XeF2 on a Si(100)-(2×1) slab whose dimer atoms each carry one F, coverage 0.85 per nm², reacted: split into Xe (unbound) and 2 × F (on Si), 2 Xe-F bonds opened
functional: RPBE-D3//r²SCAN+rVV10
remark: not checked against measurements; other products may be lower
adsorption energy of the reacted state relative to the gas-phase molecule (negative if exothermic): -6.40 eV

amorphous In-Ga-O with In:Ga = 1:2, Ga atom (bonded to 5 O; 2.96 Å from the defect) at interstitial H (charge +1; as a hydroxyl; nearest metals Ga at 2.4 Å, Ga at 2.4 Å, Ga at 2.7 Å, Ga at 2.8 Å and Ga at 3.0 Å)
functional: r²SCAN
remark: such values missed their lab check; a learned potential made the glass; includes a lasting rearrangement of the glass
quadrupole interaction constant C_Q of the ⁷¹Ga nucleus: 21.7 MHz
quadrupolar asymmetry parameter η_Q: 0.53

oxygen vacancy in amorphous In–Ga–Zn–O (In:Ga:Zn = 1:3:6), mean over sites, E_F = E_c, versus ½O2
functional: DD-PBE0
remark: a learned potential made the glass; not checked against measurements
energy of formation for charge state +2: 4.83 eV

molybdenum (Mo) [#229], bound vacancy–oxygen pair, nearest neighbors of O: 5 Mo
functional: r²SCAN+rVV10 on rescaled r²SCAN geometries
remark: not checked against measurements
vacancy trapping energy of interstitial oxygen neglecting zero-point energy (positive when trapping is favorable): 2.80 eV
E_b(O–vacancy) for interstitial O (positive = bound, incl. r²SCAN ZPE): 2.79 eV